When Pb4PdPtCa2 (Amm2, No. 38) is calculated with PET-MAD-S 1.6 (machine-learned potential) (remark: doubtful: it relaxed to a cell whose proportions differ from the given one's by over 8%), the formation energy per atom is -0.57 eV per atom.

When HfPt2Se3Te3 (P31m) is calculated with r2SCAN+D3(BJ), the formation energy per atom is -0.62 eV per atom.

We ran DFT-PBEsol on AgNi2AlTe4 (I-42m) and found that its formation energy per atom is -0.11 eV per atom.

We ran PET-OMat-S (machine-learned potential) on GePb4C4Sn (I-4) and found that its formation energy per atom is 1.16 eV per atom.

When Ga3AlIn2Se6 (P-1, No. 2) (P-1-ordered, unlike-pair fraction 40%) is calculated with MACE-MPA-0 (machine-learned potential) (remark: doubtful: it includes the strain energy of another functional's geometry), the formation energy per atom is -0.54 eV per atom.

When CoRuVSi3 (Pmm2, No. 25) is calculated with OFR2 (remark: doubtful: it includes the strain energy of another functional's geometry), the formation energy per atom is -0.39 eV per atom.

When Ag2SiTe3 (Imm2, No. 44) is calculated with r2SCAN+SOC, the formation energy per atom is -0.08 eV per atom.

When AuCdBa6 (I4/mmm, No. 139) is calculated with WC (remark: doubtful: it includes the strain energy of another functional's geometry), the formation energy per atom is -0.10 eV per atom.

We ran DFT-PBEsol on MgGaAlO4 (R3m, No. 160) and found that its formation energy per atom is -2.48 eV per atom.

We ran DFT-PBEsol on AlInCdSe4 (I-4, No. 82) and found that its formation energy per atom is -0.66 eV per atom.

When SrCd2Br6 (C2/m) is calculated with vdW-DF3-opt1 (remark: doubtful: it includes the strain energy of another functional's geometry), the formation energy per atom is -1.48 eV per atom.

We ran DFT-PBEsol on AlZnAg2Te4 (Ama2, No. 40) and found that its formation energy per atom is -0.20 eV per atom.

We ran DFT-PBEsol on Co2Si (dicobalt silicide) (P6_3/mmc, No. 194) and found that its formation energy per atom is -0.44 eV per atom. Experiment gives Co2Si (Co2Si type, orthorhombic, Pnma) a formation enthalpy of -27.6 kcal/mol.

When Ti2Hf2C3 (C2/m, No. 12) is calculated with SOGGA, the formation energy per atom is -0.90 eV per atom.

When Zn3Pb2S4Se (R3m, No. 160) is calculated with PET-MAD-S 1.6 (machine-learned potential), the formation energy per atom is -0.74 eV per atom.

We ran r2SCAN+rVV10 on CoBaC2O6 (R-3m, No. 166) (FM state) (remark: doubtful: it includes the strain energy of another functional's geometry) and found that its formation energy per atom is -1.91 eV per atom.

When ordered Zr0.5Ti0.5N (C2, No. 5) is calculated with r2SCAN+D3(BJ)-ATM, the formation energy per atom is -1.94 eV per atom.

When YAgPo2 (Fd-3m, No. 227) is calculated with DFT-PBEsol, the formation energy per atom is -0.58 eV per atom.

We ran DFT-r2SCAN on GaHg2AgTe4 (I-42m, No. 121) and found that its formation energy per atom is -0.27 eV per atom.

We ran DFT-HSE06 on stannite-type InMn2CuSe4 (I-42m, No. 121) and found that its formation energy per atom is -0.82 eV per atom.

When Sc5AsTe4 (Immm, No. 71) is calculated with DFT-HSE06, the formation energy per atom is -1.33 eV per atom.

We ran DFT-PBEsol on Ga2ZnMgBa (F222, No. 22) and found that its formation energy per atom is -0.35 eV per atom.

When In3Se2S2 (C2/m, No. 12) is calculated with MACE-MPA-0 (machine-learned potential), the formation energy per atom is -0.49 eV per atom.

When InAlAg2O4 (P2/m, No. 10) is calculated with DFT-HSE06, the formation energy per atom is -1.49 eV per atom.

When WNb4B6 (Cmmm, No. 65) is calculated with PET-OMat-S (machine-learned potential), the formation energy per atom is -0.61 eV per atom.

We ran SCAN on CoTiCl6 (R-3) (remark: doubtful: it includes the strain energy of another functional's geometry) and found that its formation energy per atom is -1.49 eV per atom.

We ran r2SCAN+SOC on Zr2Ti2IrCu (P4/mmm) and found that its formation energy per atom is -0.42 eV per atom.

When AuPd5 (P4/mmm, No. 123) is calculated with PET-OMAD-S (machine-learned potential), the formation energy per atom is -0.02 eV per atom.

When AlAuMg2Te4 (I-42m, No. 121) is calculated with SevenNet-0 (machine-learned potential), the formation energy per atom is -0.61 eV per atom.

When In4AgCu2 (R-3m, No. 166) is calculated with BEEF-vdW, the formation energy per atom is 0.04 eV per atom.

We ran DFT (LDA) on PdSBr (C2/m, No. 12) (remark: doubtful: it includes the strain energy of another functional's geometry) and found that its formation energy per atom is -0.49 eV per atom.

We ran SCAN+rVV10 on Be4NaAs3 (R-3m, No. 166) and found that its formation energy per atom is -0.29 eV per atom.